a Se vacancy with added 2 H near the interface of amorphous HfO2 on monolayer WSe2 (1.6 Å into the monolayer WSe2 from interface 1) was studied in r²SCAN+rVV10 (remark: one site in one model; this method missed its lab check), where its W–H separation at charge state 0 equals 1.691 Å, its harmonic W-H stretching-mode wavenumber (q = 0) equals 1980 1/cm, its anharmonic W-H stretch wavenumber, charge state 0 equals 1912 1/cm, its harmonic W-D bond-stretching wavenumber, charge state q = 0 equals 1405 1/cm and its anharmonic stretch wavenumber of the W-D bond, charge 0 equals 1370 1/cm.